First-principles data

When tetragonal Cu2BeSiSe4 in I-4 is calculated with Slack's formula on r2SCAN's elastic constants, the lattice thermal conductivity estimated with the Slack equation at room temperature is 5.7 W/(m·K).
We ran Slack's formula on r2SCAN's elastic constants on Ce2N2S in P-3m1 and found that its lattice thermal conductivity estimated with the Slack equation at room temperature is 14.6 W/(m·K).
When cubic Tl4Al3Ge3O12Cl in P-43n is calculated with Slack's formula on r2SCAN's elastic constants, the lattice thermal conductivity estimated with the Slack equation at room temperature is 0.6 W/(m·K).
When delafossite CuAlO2 in R-3m is calculated with Slack's formula on r2SCAN's elastic constants, the lattice thermal conductivity estimated with the Slack equation at room temperature is 21.2 W/(m·K). As measured, it has a thermal conductivity of 3.5 W/(m K) (delafossite, 298 K, bulk material).
We ran Slack's formula on r2SCAN+rVV10's elastic constants on TlGaSn2Se6 in P1 and found that its lattice thermal conductivity estimated with the Slack equation at room temperature is 0.6 W/(m·K).